Computed values

| formula | case | theory | remark | result |
|---|---|---|---|---|
| silylation channel of the gas-phase SiH2I2 + Si2H6 reaction leading to SiH3SiH2I + SiH3I | - | r2SCAN-D4//ωB97X-D3(BJ) | not checked against measurements | heat of reaction ΔH at 298 K -1.8 kJ/mol |
| gas-phase reaction Ir(hfac)(CO)2 → Ir(CO)2 + hfac | hfac: hexafluoroacetylacetonate | optB88-vdW//PBE0-D3(BJ) | not checked against measurements; spin-orbit coupling is treated only roughly | ΔH_rxn at 298 K 454.7 kJ/mol |
| PtCl2(CO)2 + N2H4 → Pt(NH2)2Cl2(CO)2 (gas phase, oxidative addition) | - | CCSD(T)//ωB97X-D3(BJ) | the same calculation in ωB97M-V missed its lab check on transition metals' reaction enthalpies | heat of reaction ΔH at 298 K 50.2 kJ/mol |
| gas-phase reaction In(iPr-amd) + H2O → In(OH) + HiPr-amd | iPr-amd: N,N'-diisopropylacetamidinato | ωB97M(2)//PBE0-D3(BJ) | not checked against measurements | heat of reaction at 298 K (ΔH, negative if exothermic) 19.1 kJ/mol |
| gas-phase reaction Ru(EtCp)Me(CO)2 + NH3 → RuMe(NH2)(CO)2 + EtCpH | - | ωB97M(2)//PBE0-D3(BJ) | not checked against measurements | heat of reaction at 298 K (ΔH, negative if exothermic) 242.2 kJ/mol |
| gas-phase reaction SbI3 + HF → SbFI2 + HI | - | PBE0-D3(BJ) | not checked against measurements | heat of reaction at 298 K (ΔH, negative if exothermic) 50.5 kJ/mol; entropy of reaction, ΔS_rxn (T = 298 K, P = 1 bar) 18 J/(mol K) |
| gas-phase reaction CH3CH2OH + Si(NH2)4 → NH3 + Si(NH2)3(OCH2CH3) | second reactant: a molecular model of an amino group; surface modeled: silicon nitride | PW6B95-D3(BJ)//ωB97X-D3(BJ) | not checked against measurements | heat of reaction ΔH at 298 K -48.4 kJ/mol |
| gas-phase reaction GaMe2(OEt) → GaMe2(OH) + C2H4 | - | PBE0-D3(BJ) | not checked against measurements | heat of reaction at 298 K (ΔH, negative if exothermic) 66.0 kJ/mol; entropy of reaction, ΔS_rxn (T = 298 K, P = 1 bar) 156 J/(mol K) |
| gas-phase reaction Zn(OtBu)2 + H2O → Zn(OH)(OtBu) + tBuOH | - | ωB97M-V//PBE0-D3(BJ) | not checked against measurements | heat of reaction at 298 K (ΔH, negative if exothermic) 0.6 kJ/mol; G(products) − G(reactants) at 298 K and 1 bar -11 kJ/mol; G(products) − G(reactants) at 500 K and 1 bar -21 kJ/mol; G(products) − G(reactants) at 700 K and 1 bar -31 kJ/mol |
| gas-phase reaction CoCp(CO) + Si(NH2)4 → CoH(NHSi(NH2)3)Cp(CO) | second reactant: a molecular model of an amino group; surface modeled: silicon nitride | ωB97M-V//ωB97X-D3(BJ) | not checked against measurements | heat of reaction ΔH at 298 K 58.7 kJ/mol; Gibbs free energy change for the reaction at 100 °C and 1 bar 129.0 kJ/mol; Gibbs free energy change for the reaction at 200 °C and 1 bar 148.7 kJ/mol; Gibbs free energy change for the reaction at 300 °C and 1 bar 168.4 kJ/mol; Gibbs free energy change for the reaction at 400 °C and 1 bar 188.0 kJ/mol |
| gas-phase reaction Ti(N(CH3)2)2Cl2 → Ti(N(CH3)2)Cl2 + N(CH3)2 | - | optB88-vdW//PBE0-D3(BJ) | not checked against measurements | ΔH_rxn at 298 K 330.2 kJ/mol |
| the gas-phase silylation Pt(CH3)2(CO)2 + SiH4 → Pt(SiH3)(CH3)(CO)2 + CH4 | - | PBE0-D3(BJ)//ωB97X-D3(BJ) | not checked against measurements | heat of reaction ΔH at 298 K -92.2 kJ/mol |
| vapor-phase ligand metathesis of TaI5 with AlH3 giving TaHI4 and AlH2I | - | PW6B95-D3(BJ)//ωB97X-D3(BJ) | not checked against measurements | heat of reaction ΔH at 298 K -45.7 kJ/mol |
| gas-phase reaction Cd(OEt)2 → Cd(OH)(OEt) + C2H4 | - | ωB97M(2)//PBE0-D3(BJ) | not checked against measurements | heat of reaction at 298 K (ΔH, negative if exothermic) 52.2 kJ/mol |
| gas-phase reaction AlH(N(CH3)2)2 → AlH(N(CH3)2) + N(CH3)2 | - | ωB97M-V//PBE0-D3(BJ) | not checked against measurements | ΔH_rxn at 298 K 390.7 kJ/mol |
| the gas-phase insertion CoCl2 + SiH2 → Co(SiH2Cl)Cl | - | PBE0-D3(BJ)//ωB97X-D3(BJ) | the same calculation in ωB97M-V missed its lab check on transition metals' reaction enthalpies; the bond is only partly broken in the product | heat of reaction ΔH at 298 K -195.7 kJ/mol |
| gas-phase reaction Al(CH3CH(CH2)CH3)2(hfac) → Al(CF2C(O)CHC(CF3)O)(CH3CH(CH2)CH3) + CH3CH(CH2F)CH3 | hfac: hexafluoroacetylacetonate | optB88-vdW//PBE0-D3(BJ) | not checked against measurements | ΔH_rxn at 298 K 100.7 kJ/mol |
| gas-phase reaction RuCl2(CO)3 → RuCl(CO)3 + Cl | - | ωB97M-V//PBE0-D3(BJ) in PySCF | not checked against measurements | ΔH_rxn at 298 K 284.1 kJ/mol |
| gas-phase reaction CH3NCO → CH3N + CO | - | RPBE//PBE0-D3(BJ) | not checked against measurements | ΔH_rxn at 298 K 320.1 kJ/mol |
| gas-phase reaction Ni(CH2CHCH2)2 → NiH(CH2CHCH2) + CH2CCH2 | - | r2SCAN+rVV10//PBE0-D3(BJ) | not checked against measurements | ΔH_rxn at 298 K 322.7 kJ/mol |
| silylation channel of the gas-phase Al(CH3)2Cl + SiHCl3 reaction leading to Al(SiCl3)(CH3)2 + HCl | - | CCSD(T)//ωB97X-D3(BJ) | not checked against measurements | heat of reaction ΔH at 298 K 160.1 kJ/mol |
| the gas-phase reaction H2O2 → H2 + O2 | - | r2SCAN+rVV10//PBE0-D3(BJ) | not checked against measurements | ΔH_rxn at 298 K 100.8 kJ/mol |
| gas-phase reaction AsH2(NEtMe) → AsH + HNEtMe | - | ωB97M-V//PBE0-D3(BJ) | not checked against measurements | heat of reaction at 298 K (ΔH, negative if exothermic) 119.3 kJ/mol; G(products) − G(reactants) at 298 K and 1 bar 73 kJ/mol; G(products) − G(reactants) at 500 K and 1 bar 41 kJ/mol; G(products) − G(reactants) at 700 K and 1 bar 10 kJ/mol |
| gas-phase reaction Zr(OMe)4 + H2S → Zr(OMe)3(SH) + MeOH | - | ωB97M(2)//PBE0-D3(BJ) | not checked against measurements | heat of reaction at 298 K (ΔH, negative if exothermic) 34.8 kJ/mol |
| gas-phase reaction RhCp(CO)2 → Rh(CO)2 + Cp | - | PBE0-D3(BJ) | not checked against measurements | ΔH_rxn at 298 K 363.7 kJ/mol; ΔS_reaction (T = 298 K, P = 1 bar) 205 J/(mol K) |
| gas-phase reaction RuO4 + Si(OSiH3)3 → RuO3 + Si(O)(OSiH3)3 | second reactant: a molecular model of an E′ centre, which is a threefold Si with an unpaired electron; surface modeled: silica | CCSD(T)//ωB97X-D3(BJ) | not checked against measurements; the pair has a much lower bound form, so the molecule may stay on the site instead | heat of reaction ΔH at 298 K -115.2 kJ/mol |
| gas-phase reaction BH2(NCO) → BH + HNCO | - | r2SCAN-D4//PBE0-D3(BJ) | not checked against measurements; the program warned about an electronic state | heat of reaction at 298 K (ΔH, negative if exothermic) 481.8 kJ/mol |
| gas-phase reaction AlH(CH3)F → AlH(CH3) + F | - | optB88-vdW//PBE0-D3(BJ) | not checked against measurements | ΔH_rxn at 298 K 669.4 kJ/mol |
| gas-phase reaction Al(CH2CHCH2)I2 → AlI + CH2CHCH2I | - | RPBE//PBE0-D3(BJ) | not checked against measurements | ΔH_rxn at 298 K 210.5 kJ/mol |
| protolytic elimination of CH3CHCH2 from Ir(CH2CHCH2)(CO)3 + CH3OH to form Ir(CH3O)(CO)3 in the gas phase | - | r2SCAN-D4//ωB97X-D3(BJ) | the same calculation in ωB97M-V missed its lab check on transition metals' reaction enthalpies | heat of reaction ΔH at 298 K 27.8 kJ/mol |
| gas-phase protolysis MoCp(CO)2(NO) + N2H4 → Mo(NH2NH)(CO)2(NO) + CpH | - | ωB97M-V//ωB97X-D3(BJ) | this method missed its lab check on transition metals' reaction enthalpies | heat of reaction ΔH at 298 K 136.2 kJ/mol; Gibbs free energy change for the reaction at 100 °C and 1 bar 131.9 kJ/mol; Gibbs free energy change for the reaction at 200 °C and 1 bar 130.4 kJ/mol; Gibbs free energy change for the reaction at 300 °C and 1 bar 128.8 kJ/mol; Gibbs free energy change for the reaction at 400 °C and 1 bar 127.1 kJ/mol |
| vapor-phase ligand metathesis of MoO2Br2 with Si2H6 giving MoH(O)2Br and SiH3SiH2Br | - | PBE0-D3(BJ)//ωB97X-D3(BJ) | not checked against measurements | heat of reaction ΔH at 298 K 51.2 kJ/mol |